{"compound": "ScZr4Co5", "space_group": "P4/mmm", "system": "(101) surface, 9.2 Å film", "method": "HSE06", "work function [eV]": 3.59}
{"compound": "CoCrAs2", "space_group": "Pmn21", "system": "(100)-oriented surface, 5.2 Å slab", "method": "r2SCAN+rVV10", "work function [eV]": 4.57}
{"compound": "V2WB6", "space_group": "P6/mmm", "system": "(10-10)-oriented surface, 18.1 Å slab", "method": "PBEsol", "work function [eV]": 5.36}
{"compound": "AuAg4Zn4", "space_group": "I4/mmm", "system": "(110) surface, 12.4 Å film", "method": "AM05", "work function [eV]": 4.14}
{"compound": "Hf2TaS5Te", "space_group": "Cm", "system": "two-dimensional crystal, 1L nanosheet", "method": "HSE06+D3(BJ)", "remark": "doubtful", "work function [eV]": 4.81}
{"compound": "Rh2Ga2Ge", "space_group": "P-3m1", "system": "(10-10) surface, 7.2 Å film", "method": "AM05", "work function [eV]": 4.35}
{"compound": "HfZrS2Te2", "system": "neutral V_Te center (next to 2 Hf and 1 Zr) in a sheet, 36-atom supercell", "method": "AM05", "work function [eV]": 4.72}
{"compound": "SrPtCuAl5", "space_group": "Imm2", "system": "(010)-oriented surface, 10.9 Å slab", "method": "BEEF-vdW", "work function [eV]": 4.10}
{"compound": "TaNb2Mo3", "space_group": "Amm2", "system": "(010)-oriented surface, 6.4 Å slab", "method": "MS-B86bl", "work function [eV]": 3.61}
{"compound": "IrRhAl4", "space_group": "C2/m", "system": "(010) surface, 3.6 Å film", "method": "PBEsol", "work function [eV]": 3.89}
{"compound": "Ni7GaP2", "space_group": "I4/mmm", "system": "(100)-oriented surface, 5.4 Å slab", "method": "PBEsol", "work function [eV]": 4.74}
{"compound": "Sb6S4Se2Te3", "system": "neutral Sb vacancy (site 5 of 6) in a sheet, 30-atom cell", "method": "r2SCAN", "remark": "doubtful", "work function [eV]": 4.62}